Relaxed structures from a DFT study of an O vacancy near the interface of SiO2 on Si(001) (model 3)

They can include metastable forms and reference structures, such as a clean host or a free molecule. Learned potentials proposed many of the starting structures, and made any amorphous part.

A reaction's end (H9NO68Si133), relaxed in r2SCAN:
211
Lattice="10.8886 0 0 0 10.8886 0 0.5359 0.1607 30.0152" pbc="T T T"
O 2.793 8.186 0.095
O 8.278 2.698 0.223
Si 1.629 7.099 0.547
Si 4.384 4.094 0.573
Si 3.926 9.302 0.561
Si 1.274 1.286 0.669
Si 7.22 1.537 0.734
Si 9.124 9.1 0.728
Si 9.373 3.785 0.814
Si 7.439 7.373 0.758
Si 2.802 5.405 1.794
Si 2.827 0.031 1.917
Si 0.081 8.201 1.94
Si 5.558 8.209 1.915
Si 5.651 2.76 2.016
Si 8.29 5.517 1.978
Si 10.913 2.625 2.122
Si 8.282 10.842 2.079
Si 4.202 6.755 3.229
Si 4.213 1.379 3.3
Si 1.475 4.085 3.284
Si 1.453 9.567 3.31
Si 6.951 4.15 3.385
Si 9.706 6.789 3.362
Si 6.825 9.56 3.392
Si 9.623 1.274 3.486
Si 2.845 8.153 4.613
Si 5.523 0.042 4.748
Si 2.844 2.737 4.666
Si 8.284 2.737 4.742
Si 0.16 5.432 4.718
Si 5.537 5.467 4.706
Si 8.272 8.168 4.678
Si 0.141 10.851 4.785
Si 4.17 9.515 6.05
Si 1.498 1.375 6.075
Si 6.912 1.391 6.099
Si 4.197 4.091 6.064
Si 9.677 4.075 6.085
Si 1.518 6.815 6.052
Si 6.923 6.818 6.068
Si 9.63 9.5 6.093
Si 5.562 2.751 7.447
Si 8.298 5.443 7.421
Si 2.861 5.46 7.442
Si 0.132 8.149 7.427
Si 5.56 8.185 7.429
Si 2.838 10.886 7.431
Si 8.288 10.901 7.445
Si 0.139 2.717 7.456
Si 4.203 1.373 8.781
Si 9.656 1.362 8.829
Si 1.508 4.082 8.805
Si 6.947 4.096 8.812
Si 4.224 6.819 8.822
Si 9.671 6.787 8.79
Si 1.475 9.526 8.8
Si 6.916 9.549 8.805
Si 8.295 8.156 10.122
Si 2.88 2.73 10.171
Si 8.297 2.735 10.197
Si 11.034 5.429 10.16
Si 5.604 5.459 10.182
Si 2.849 8.189 10.178
Si 5.553 10.934 10.157
Si 11.023 10.88 10.184
Si 1.53 1.357 11.527
Si 4.256 4.087 11.549
Si 1.513 6.775 11.526
Si 6.974 6.821 11.545
Si 9.632 9.495 11.503
Si 4.203 9.59 11.534
Si 6.886 1.399 11.555
Si 9.688 4.093 11.555
Si 10.976 8.092 12.845
Si 5.597 8.232 12.837
Si 8.223 10.843 12.824
Si 11.079 2.718 12.874
Si 2.928 5.459 12.908
Si 8.339 5.463 12.936
Si 5.578 2.775 13.006
Si 2.869 10.931 12.965
Si 9.616 1.315 14.073
Si 1.454 9.435 14.146
Si 4.308 6.896 14.233
Si 1.59 4.062 14.251
Si 6.902 9.532 14.292
Si 4.223 1.409 14.414
Si 6.989 4.168 14.362
Si 9.684 6.798 14.355
Si 10.909 10.763 15.395
Si 8.404 2.68 15.539
Si 2.838 8.178 15.549
Si 11.127 5.395 15.618
Si 5.805 5.774 15.691
Si 8.292 8.206 15.678
Si 5.598 10.905 15.733
Si 3.08 2.987 15.79
O 1.091 0.913 16.083
Si 10.129 3.651 16.807
Si 4.259 4.643 16.907
Si 1.817 6.566 16.924
Si 9.438 9.78 16.932
Si 7.3 1.175 16.959
Si 4.024 9.608 16.951
Si 0.847 2.01 17.252
O 2.36 2.614 17.277
Si 6.967 7.141 17.32
O 3.048 5.62 17.465
O 8.383 10.931 17.468
H 3.107 10.538 17.671
O 5.077 4.045 18.186
H 9.707 4.038 18.166
O 1.102 7.217 18.237
O 6.831 2.055 18.257
O 10.028 9.018 18.263
Si 5.431 8.529 18.447
O 0.345 1.168 18.546
Si 6.379 3.456 18.932
O 7.613 4.516 19.012
Si 10.665 7.716 19.001
O 9.602 6.483 19.072
O 6.033 9.851 19.246
Si 8.026 6.08 19.273
O 4.941 7.512 19.66
Si 10.972 1.282 20.134
O 5.926 3.164 20.438
O 9.383 1.263 20.519
O 11.121 8.197 20.479
O 0.726 2.685 20.576
O 4.694 0.846 20.707
Si 5.688 10.469 20.709
O 0.741 10.849 20.826
O 7.785 6.361 20.886
O 3.325 3.011 20.974
Si 4.769 2.375 21.233
O 1.65 5.013 21.334
Si 4.678 7.738 21.255
O 7.071 10.984 21.341
Si 10.962 9.497 21.43
Si 1.852 3.388 21.51
O 3.144 7.308 21.538
Si 8.627 0.319 21.612
O 4.958 9.305 21.573
O 9.368 9.768 21.613
O 5.666 6.893 22.223
Si 2.386 6.093 22.292
H 9.625 3.657 22.409
Si 7.133 6.209 22.395
O 5.249 2.505 22.775
O 6.961 4.62 22.759
O 0.739 9.186 22.864
O 1.685 2.871 23.023
H 10.396 4.962 23.013
O 8.765 1.015 23.057
O 3.517 5.25 23.077
N 10.077 4.026 23.239
H 0.8 3.122 23.384
O 1.332 6.68 23.366
Si 6.178 3.501 23.652
H 9.351 4.13 23.938
O 9.846 7.554 23.901
Si 0.516 7.967 23.904
Si 8.387 7.077 24.411
Si 8.08 1.209 24.503
O 7.224 2.584 24.48
Si 3.88 5.121 24.635
O 5.261 4.292 24.715
O 7.148 10.805 24.854
O 4.088 6.612 25.221
O 2.671 4.364 25.366
O 8.621 5.768 25.392
O 7.805 8.298 25.358
O 0.999 8.404 25.373
O 9.301 1.389 25.545
H 2.571 10.386 25.562
O 5.345 8.886 25.747
Si 6.836 9.531 25.823
O 0.73 2.692 26.143
Si 1.946 9.312 26.341
Si 4.471 7.665 26.382
Si 10.133 2.241 26.637
Si 2.019 3.567 26.59
O 9.296 3.614 26.914
Si 8.928 5.203 26.892
O 3.109 8.335 26.957
O 3.147 2.6 27.236
O 6.974 10.139 27.34
O 5.331 4.121 27.387
O 10.19 6.021 27.536
O 5.313 6.823 27.501
O 1.03 9.971 27.503
O 5.391 1.405 27.688
O 1.61 4.69 27.677
O 7.584 5.437 27.758
O 10.328 1.225 27.894
Si 4.584 2.787 27.949
Si 5.998 5.451 28.052
Si 6.177 0.178 28.42
Si 0.522 5.534 28.507
Si 10.989 10.775 28.553
O 1.316 6.745 29.238
O 9.882 9.752 29.167
O 5.119 10.127 29.222
H 7.7 7.284 29.34
O 7.217 0.874 29.441
O 4.411 3.085 29.539
O 10.759 4.529 29.577
H 2.325 2.382 29.678
O 5.754 5.345 29.661
O 0.955 0.316 29.854

A reaction's end (H9NO68Si133), relaxed in r2SCAN:
211
Lattice="10.8886 0 0 0 10.8886 0 0.5359 0.1607 30.0152" pbc="T T T"
O 2.88 8.226 0.17
O 8.379 2.747 0.254
Si 4.432 4.113 0.642
Si 1.742 7.125 0.633
Si 3.99 9.36 0.632
Si 1.335 1.317 0.693
Si 7.513 7.412 0.732
Si 9.219 9.131 0.687
Si 7.3 1.614 0.787
Si 9.495 3.788 0.889
Si 2.867 5.421 1.866
Si 5.635 8.231 1.923
Si 2.865 0.066 1.967
Si 8.361 5.554 1.959
Si 0.138 8.232 1.956
Si 5.711 2.794 2.068
Si 8.351 10.86 2.063
Si 0.077 2.59 2.205
Si 4.258 1.41 3.33
Si 1.518 4.093 3.319
Si 4.269 6.788 3.255
Si 1.488 9.597 3.339
Si 7.014 4.202 3.394
Si 9.748 6.822 3.367
Si 6.888 9.588 3.387
Si 9.649 1.261 3.534
Si 2.881 8.173 4.619
Si 5.565 0.056 4.745
Si 2.884 2.758 4.694
Si 8.311 2.757 4.747
Si 0.185 5.448 4.72
Si 5.587 5.496 4.723
Si 8.309 8.191 4.682
Si 0.171 10.854 4.824
Si 1.539 6.835 6.046
Si 4.197 9.541 6.042
Si 1.522 1.398 6.086
Si 6.93 1.415 6.096
Si 4.229 4.12 6.07
Si 9.697 4.097 6.083
Si 6.952 6.851 6.075
Si 9.649 9.51 6.111
Si 5.573 2.764 7.442
Si 2.87 5.479 7.432
Si 8.31 5.459 7.414
Si 0.143 8.153 7.425
Si 5.568 8.21 7.421
Si 2.856 10.901 7.424
Si 8.295 10.919 7.438
Si 0.149 2.738 7.451
Si 4.206 1.393 8.77
Si 9.654 1.384 8.811
Si 1.506 4.107 8.791
Si 6.947 4.115 8.793
Si 4.218 6.849 8.801
Si 9.671 6.8 8.781
Si 1.48 9.542 8.778
Si 6.911 9.574 8.791
Si 5.542 0.058 10.142
Si 2.868 2.747 10.144
Si 11.018 5.44 10.147
Si 5.589 5.481 10.14
Si 8.28 8.17 10.095
Si 11.016 10.892 10.148
Si 8.284 2.749 10.172
Si 2.829 8.2 10.16
Si 1.505 1.375 11.485
Si 6.87 1.417 11.527
Si 4.229 4.127 11.498
Si 9.66 4.105 11.531
Si 1.475 6.798 11.51
Si 6.947 6.833 11.506
Si 9.616 9.514 11.458
Si 4.173 9.604 11.502
Si 11.043 2.719 12.834
Si 10.919 8.11 12.822
Si 5.553 8.227 12.789
Si 8.218 10.858 12.779
Si 5.543 2.816 12.934
Si 2.879 5.466 12.868
Si 8.296 5.471 12.898
Si 2.824 10.941 12.917
Si 9.598 1.323 14.053
Si 1.388 9.468 14.109
Si 1.526 4.071 14.205
Si 4.239 6.906 14.183
Si 6.88 9.531 14.2
Si 4.172 1.465 14.306
Si 6.941 4.174 14.317
Si 9.613 6.807 14.326
Si 10.829 10.743 15.405
Si 5.596 0.091 15.537
Si 8.371 2.698 15.492
Si 2.77 8.203 15.489
Si 11.064 5.405 15.571
Si 5.698 5.743 15.625
Si 8.169 8.174 15.649
Si 2.996 2.977 15.73
O 0.956 0.828 16.241
Si 3.976 9.783 16.692
Si 10.073 3.663 16.785
Si 7.246 1.174 16.857
Si 4.149 4.625 16.851
Si 1.738 6.589 16.877
Si 9.323 9.73 16.892
O 2.297 2.604 17.222
Si 6.77 7.122 17.245
Si 0.777 2.024 17.313
O 2.94 5.605 17.395
H 3.09 10.713 17.444
O 8.298 10.919 17.405
O 6.684 2.014 18.131
H 9.594 4.064 18.121
O 4.911 4.009 18.151
O 0.977 7.189 18.187
Si 5.184 8.62 18.214
O 9.92 8.996 18.24
O 0.351 1.353 18.72
Si 6.191 3.358 18.878
O 9.439 6.428 18.905
Si 10.519 7.651 18.94
O 7.412 4.439 18.982
Si 7.859 6.019 19.106
O 4.116 7.776 19.145
O 5.89 9.738 19.211
Si 10.823 1.18 20.264
O 5.692 2.882 20.323
O 9.202 1.041 20.46
O 10.941 8.038 20.456
O 7.613 6.391 20.686
Si 4.198 7.489 20.733
Si 5.535 10.177 20.737
O 0.577 10.673 20.812
O 4.526 0.55 20.875
O 5.1 6.156 20.927
O 3.131 2.767 21.047
O 0.482 2.475 21.052
Si 4.603 2.135 21.247
O 2.747 7.144 21.356
O 4.862 8.84 21.409
Si 10.816 9.319 21.433
O 6.91 10.696 21.411
Si 8.471 0.121 21.592
O 9.217 9.572 21.612
Si 1.75 3.141 21.811
O 1.509 4.762 21.802
Si 6.469 6.016 21.805
O 6.722 4.531 22.433
Si 2.3 6.024 22.445
O 5.15 2.384 22.755
H 8.672 7.955 22.755
H 9.13 6.366 22.942
H 6.359 6.991 22.878
O 0.561 9.065 22.881
O 8.729 0.854 23.002
O 3.639 5.433 23.136
O 1.909 2.52 23.29
N 8.77 7.188 23.402
Si 6.128 3.446 23.496
O 1.443 6.748 23.609
H 1.251 2.622 23.982
Si 0.951 8.187 24.179
O 7.279 2.612 24.267
Si 8.129 1.252 24.441
O 5.336 4.25 24.654
Si 4.014 5.167 24.681
Si 9.118 7.409 25.035
O 2.041 9.027 25.017
O 7.234 10.895 24.98
O 10.649 7.918 25.232
O 9.39 1.56 25.41
O 2.772 4.395 25.351
O 4.271 6.587 25.387
O 8.925 5.929 25.697
O 8.219 8.551 25.765
O 5.645 8.825 25.75
O 0.833 2.731 26.027
Si 7.037 9.628 25.981
H 3.251 10.826 26.276
Si 4.734 7.684 26.47
Si 2.482 9.596 26.476
Si 10.248 2.263 26.579
Si 2.084 3.628 26.572
O 9.498 3.628 27.037
Si 9.072 5.196 27.125
O 3.445 8.432 27.111
O 3.162 2.662 27.289
O 5.312 4.213 27.427
O 1.214 9.939 27.445
O 7.016 10.249 27.481
O 1.602 4.754 27.609
O 5.575 6.881 27.606
O 10.467 1.162 27.749
O 5.418 1.493 27.72
O 7.67 5.266 27.903
O 10.201 6.042 27.936
Si 4.602 2.861 27.993
Si 6.096 5.449 28.149
Si 6.191 0.296 28.506
Si 11.156 10.759 28.477
Si 0.659 5.519 28.659
O 10.046 9.76 29.129
O 1.508 6.723 29.309
H 7.742 7.324 29.321
O 5.131 10.254 29.308
O 7.236 1.008 29.497
O 4.451 3.13 29.586
O 11.074 4.437 29.75
O 5.814 5.361 29.748
O 1.102 0.378 29.762
H 2.39 2.496 29.795

A reaction's end (H9NO68Si133), relaxed in r2SCAN:
211
Lattice="10.8886 0 0 0 10.8886 0 0.5359 0.1607 30.0152" pbc="T T T"
O 2.791 8.172 0.106
O 8.276 2.684 0.235
Si 4.382 4.08 0.585
Si 1.627 7.085 0.559
Si 3.925 9.287 0.573
Si 1.273 1.272 0.68
Si 7.219 1.523 0.745
Si 9.122 9.086 0.74
Si 9.372 3.771 0.825
Si 7.438 7.359 0.769
Si 2.8 5.391 1.806
Si 2.825 0.017 1.928
Si 5.556 8.194 1.927
Si 5.65 2.746 2.027
Si 8.289 5.503 1.988
Si 0.08 8.188 1.951
Si 10.912 2.611 2.134
Si 8.28 10.828 2.091
Si 4.201 6.741 3.24
Si 4.211 1.364 3.311
Si 1.474 4.071 3.296
Si 1.452 9.553 3.322
Si 6.95 4.136 3.396
Si 9.705 6.775 3.373
Si 6.824 9.546 3.403
Si 9.621 1.259 3.498
Si 2.844 8.139 4.624
Si 2.843 2.723 4.677
Si 0.159 5.418 4.729
Si 5.536 5.453 4.717
Si 8.271 8.153 4.689
Si 5.522 0.028 4.76
Si 8.283 2.723 4.753
Si 0.14 10.837 4.796
Si 1.497 1.36 6.086
Si 6.911 1.377 6.11
Si 4.196 4.077 6.075
Si 9.676 4.061 6.096
Si 1.517 6.801 6.063
Si 6.922 6.804 6.079
Si 4.169 9.501 6.061
Si 9.629 9.485 6.104
Si 8.297 5.429 7.432
Si 11.019 8.135 7.438
Si 5.559 8.171 7.44
Si 2.837 10.872 7.443
Si 0.138 2.703 7.468
Si 5.561 2.737 7.458
Si 2.859 5.446 7.453
Si 8.287 10.887 7.456
Si 9.655 1.347 8.84
Si 4.202 1.359 8.792
Si 1.507 4.068 8.816
Si 6.946 4.082 8.823
Si 4.223 6.805 8.834
Si 9.67 6.773 8.801
Si 1.474 9.512 8.811
Si 6.915 9.535 8.816
Si 8.294 8.142 10.133
Si 2.879 2.716 10.182
Si 8.296 2.722 10.208
Si 5.603 5.445 10.194
Si 11.033 5.415 10.171
Si 2.848 8.175 10.189
Si 5.553 10.92 10.168
Si 11.022 10.866 10.195
Si 1.529 1.343 11.538
Si 1.513 6.761 11.537
Si 9.631 9.481 11.514
Si 4.202 9.576 11.545
Si 6.885 1.385 11.566
Si 4.255 4.073 11.56
Si 9.688 4.079 11.566
Si 6.973 6.807 11.556
Si 5.597 8.218 12.848
Si 8.222 10.829 12.835
Si 11.079 2.704 12.885
Si 2.927 5.445 12.919
Si 8.339 5.449 12.947
Si 10.975 8.078 12.856
Si 5.577 2.761 13.017
Si 2.868 10.917 12.976
Si 9.615 1.301 14.084
Si 4.308 6.883 14.244
Si 1.453 9.422 14.157
Si 1.589 4.048 14.262
Si 6.901 9.518 14.303
Si 4.223 1.396 14.425
Si 6.988 4.154 14.373
Si 9.684 6.784 14.366
Si 10.908 10.749 15.406
Si 8.403 2.667 15.55
Si 11.126 5.381 15.629
Si 2.837 8.164 15.56
Si 5.804 5.76 15.701
Si 8.291 8.192 15.689
Si 5.597 10.891 15.744
Si 3.079 2.973 15.802
O 1.09 0.9 16.093
Si 10.128 3.637 16.819
Si 4.258 4.63 16.918
Si 1.817 6.552 16.935
Si 9.437 9.766 16.943
Si 7.299 1.162 16.97
Si 4.023 9.594 16.962
Si 0.846 1.996 17.263
O 2.36 2.6 17.288
Si 6.966 7.127 17.33
O 3.048 5.606 17.476
O 8.382 10.917 17.479
H 3.106 10.524 17.681
O 5.077 4.032 18.197
H 9.706 4.025 18.177
O 1.101 7.203 18.248
O 6.83 2.041 18.268
O 10.027 9.004 18.273
Si 5.431 8.515 18.458
O 0.344 1.154 18.557
Si 6.378 3.442 18.943
O 7.613 4.503 19.024
Si 10.664 7.702 19.012
O 9.601 6.47 19.083
Si 8.025 6.067 19.283
O 6.033 9.837 19.257
O 4.94 7.499 19.671
Si 10.971 1.268 20.145
O 5.925 3.151 20.448
O 9.382 1.248 20.53
O 11.121 8.183 20.489
O 0.725 2.672 20.585
O 4.695 0.832 20.716
Si 5.688 10.455 20.719
O 0.741 10.835 20.838
O 7.784 6.348 20.896
O 3.323 2.996 20.984
Si 4.768 2.362 21.243
O 1.65 5 21.343
Si 4.676 7.725 21.265
Si 10.962 9.483 21.44
O 7.071 10.969 21.352
Si 1.851 3.375 21.52
O 3.143 7.295 21.55
Si 8.627 0.304 21.623
O 4.956 9.292 21.583
O 9.368 9.753 21.624
O 5.665 6.881 22.234
Si 2.386 6.079 22.303
H 9.634 3.657 22.405
Si 7.132 6.196 22.406
O 5.248 2.49 22.785
O 6.96 4.607 22.769
O 0.739 9.172 22.875
O 1.683 2.858 23.033
H 10.389 4.957 23.038
O 8.765 1 23.068
O 3.517 5.236 23.088
N 10.075 4.015 23.246
H 0.798 3.11 23.393
O 1.332 6.666 23.377
Si 6.177 3.487 23.662
H 9.341 4.104 23.938
O 9.845 7.538 23.912
Si 0.515 7.952 23.915
Si 8.385 7.063 24.422
Si 8.079 1.195 24.514
O 7.224 2.571 24.489
Si 3.879 5.106 24.646
O 5.26 4.278 24.726
O 7.145 10.792 24.865
O 4.086 6.597 25.233
O 2.67 4.348 25.376
O 8.618 5.755 25.404
O 7.804 8.285 25.368
O 0.997 8.389 25.384
O 9.299 1.375 25.557
H 2.568 10.372 25.573
O 5.344 8.871 25.757
Si 6.834 9.517 25.834
O 0.728 2.679 26.155
Si 4.469 7.651 26.393
Si 1.944 9.298 26.352
Si 10.13 2.227 26.648
Si 2.017 3.554 26.602
O 9.293 3.6 26.926
Si 8.925 5.189 26.904
O 3.107 8.322 26.968
O 3.144 2.587 27.248
O 5.328 4.107 27.399
O 6.972 10.125 27.351
O 10.188 6.007 27.548
O 5.31 6.809 27.513
O 1.028 9.957 27.514
O 5.389 1.391 27.699
O 1.608 4.679 27.686
O 7.582 5.423 27.769
O 10.326 1.211 27.906
Si 4.582 2.773 27.961
Si 5.995 5.437 28.064
Si 6.175 0.164 28.431
Si 0.521 5.52 28.518
Si 10.987 10.761 28.565
O 9.881 9.738 29.178
O 5.118 10.112 29.234
O 1.313 6.731 29.25
H 7.698 7.27 29.351
O 7.215 0.86 29.452
O 4.41 3.07 29.551
O 10.759 4.513 29.588
H 2.322 2.369 29.689
O 5.752 5.331 29.673
O 0.954 0.302 29.865

A reaction's end (H9NO68Si133), relaxed in r2SCAN:
211
Lattice="10.8886 0 0 0 10.8886 0 0.5359 0.1607 30.0152" pbc="T T T"
O 8.388 2.717 0.25
O 2.883 8.199 0.184
Si 3.993 9.333 0.646
Si 1.337 1.284 0.702
Si 4.443 4.099 0.667
Si 1.743 7.102 0.651
Si 9.221 9.098 0.714
Si 7.309 1.583 0.781
Si 7.515 7.384 0.751
Si 9.514 3.758 0.869
Si 2.872 5.402 1.884
Si 5.639 8.208 1.939
Si 2.868 0.039 1.979
Si 8.38 5.523 1.956
Si 0.145 8.208 1.978
Si 5.727 2.768 2.074
Si 8.356 10.838 2.075
Si 0.087 2.572 2.207
Si 4.264 1.39 3.336
Si 1.523 4.073 3.332
Si 4.273 6.768 3.271
Si 7.03 4.176 3.398
Si 9.753 6.795 3.378
Si 1.494 9.574 3.357
Si 6.892 9.569 3.4
Si 9.656 1.245 3.538
Si 2.887 8.153 4.636
Si 2.891 2.737 4.703
Si 0.19 5.427 4.735
Si 5.599 5.472 4.729
Si 8.314 8.169 4.692
Si 5.569 0.037 4.757
Si 8.321 2.736 4.759
Si 0.175 10.837 4.833
Si 1.527 1.379 6.097
Si 6.936 1.396 6.107
Si 4.237 4.101 6.079
Si 9.703 4.077 6.098
Si 1.543 6.815 6.06
Si 6.957 6.831 6.085
Si 4.202 9.523 6.056
Si 9.653 9.492 6.12
Si 8.315 5.442 7.426
Si 2.878 5.46 7.444
Si 0.148 8.136 7.438
Si 5.573 8.191 7.432
Si 2.86 10.883 7.437
Si 8.3 10.9 7.449
Si 0.155 2.719 7.465
Si 5.579 2.747 7.454
Si 4.209 1.377 8.781
Si 9.658 1.366 8.823
Si 1.512 4.09 8.804
Si 6.951 4.099 8.806
Si 4.223 6.832 8.814
Si 9.675 6.784 8.794
Si 1.483 9.526 8.792
Si 6.915 9.556 8.803
Si 8.284 8.154 10.108
Si 2.873 2.731 10.158
Si 8.289 2.734 10.185
Si 11.023 5.424 10.158
Si 5.594 5.466 10.155
Si 2.834 8.184 10.173
Si 5.545 10.931 10.153
Si 11.02 10.877 10.162
Si 1.509 1.361 11.5
Si 6.87 1.405 11.537
Si 4.232 4.113 11.512
Si 9.665 4.091 11.545
Si 1.479 6.781 11.521
Si 6.95 6.819 11.521
Si 9.618 9.5 11.47
Si 4.178 9.59 11.516
Si 10.922 8.093 12.831
Si 5.557 8.214 12.805
Si 8.215 10.844 12.786
Si 11.047 2.706 12.851
Si 5.547 2.804 12.949
Si 2.882 5.451 12.883
Si 8.3 5.459 12.913
Si 2.827 10.928 12.932
Si 9.591 1.31 14.059
Si 1.39 9.45 14.117
Si 1.531 4.058 14.225
Si 4.242 6.892 14.198
Si 6.884 9.522 14.215
Si 4.175 1.456 14.323
Si 6.944 4.165 14.334
Si 9.618 6.797 14.341
Si 10.834 10.736 15.404
Si 8.374 2.687 15.505
Si 2.771 8.189 15.502
Si 11.068 5.396 15.588
Si 5.703 5.737 15.646
Si 5.598 10.97 15.555
Si 8.183 8.174 15.664
Si 3.002 2.967 15.753
O 0.978 0.851 16.186
Si 3.972 9.773 16.702
Si 10.076 3.653 16.798
Si 7.248 1.168 16.875
Si 4.154 4.618 16.875
Si 1.741 6.58 16.897
Si 9.338 9.733 16.91
O 2.3 2.591 17.246
Si 0.78 2.006 17.301
Si 6.778 7.127 17.26
O 2.945 5.598 17.417
H 3.083 10.703 17.449
O 8.301 10.912 17.422
O 6.691 2.014 18.148
H 9.601 4.048 18.137
O 4.917 4.006 18.177
O 0.983 7.184 18.207
Si 5.19 8.628 18.229
O 9.927 8.994 18.258
O 11.211 1.268 18.667
Si 6.203 3.359 18.897
O 9.445 6.428 18.928
O 7.422 4.442 18.995
Si 10.526 7.651 18.96
Si 7.864 6.023 19.123
O 4.141 7.777 19.174
O 5.882 9.767 19.213
Si 10.829 1.17 20.229
O 5.717 2.889 20.35
O 9.213 1.053 20.468
O 10.945 8.044 20.476
O 7.609 6.396 20.703
Si 5.542 10.207 20.742
Si 4.221 7.515 20.766
O 0.584 10.681 20.82
O 4.524 0.573 20.892
O 0.514 2.501 20.928
O 3.138 2.808 21.029
O 5.099 6.169 20.982
Si 4.598 2.162 21.254
O 2.769 7.206 21.401
O 4.892 8.867 21.427
Si 10.819 9.332 21.447
O 6.918 10.729 21.406
Si 8.479 0.139 21.604
O 9.22 9.586 21.624
Si 1.726 3.197 21.737
O 1.52 4.825 21.7
Si 6.482 6.026 21.838
Si 2.283 6.052 22.432
O 6.731 4.537 22.46
H 8.695 7.91 22.738
O 5.107 2.423 22.776
H 9.205 6.339 22.936
H 6.367 7.002 22.911
O 0.559 9.079 22.897
O 8.718 0.865 23.019
O 1.638 2.609 23.234
O 3.583 5.409 23.161
N 8.79 7.142 23.385
Si 6.119 3.456 23.517
O 1.405 6.742 23.602
H 2.062 3.089 23.953
Si 0.932 8.184 24.188
O 7.243 2.593 24.291
Si 8.102 1.233 24.459
O 5.331 4.28 24.668
Si 3.97 5.136 24.701
Si 9.105 7.382 25.025
O 2.032 9 25.037
O 7.194 10.864 24.964
O 10.625 7.917 25.237
O 2.755 4.234 25.3
O 9.339 1.525 25.459
O 4.145 6.536 25.463
O 8.92 5.908 25.698
O 8.178 8.516 25.73
O 5.606 8.769 25.733
Si 6.996 9.591 25.959
O 0.814 2.677 26.147
H 3.222 10.824 26.279
Si 4.686 7.66 26.494
Si 2.457 9.593 26.491
Si 10.207 2.229 26.62
Si 2.066 3.583 26.613
O 9.46 3.606 27.054
Si 9.062 5.179 27.13
O 3.426 8.444 27.145
O 3.159 2.649 27.344
O 5.314 4.19 27.448
O 1.186 9.94 27.45
O 6.979 10.208 27.462
O 1.641 4.799 27.574
O 5.544 6.861 27.618
O 5.418 1.472 27.74
O 10.39 1.124 27.797
O 7.662 5.28 27.909
O 10.203 6.019 27.935
Si 4.609 2.841 28.026
Si 6.088 5.438 28.163
Si 6.19 0.263 28.509
Si 11.124 10.736 28.499
Si 0.668 5.503 28.649
O 10.041 9.71 29.152
O 1.497 6.702 29.333
H 7.745 7.313 29.337
O 5.134 10.23 29.324
O 7.253 0.965 29.492
O 4.465 3.109 29.618
O 11.09 4.384 29.71
O 1.08 0.356 29.779
H 2.406 2.451 29.799
O 5.814 5.349 29.764
